- lead metatantalate (PbTa2O6) (C2/c, no. 15): MPB, on r²SCAN with the gap of HSE06 least pitch of two waveguides at 532 nm 685 nm